{"compound": "Sc3AsS3", "space_group": "I4132", "method": "r2SCAN+rVV10", "K0 [GPa]": 72}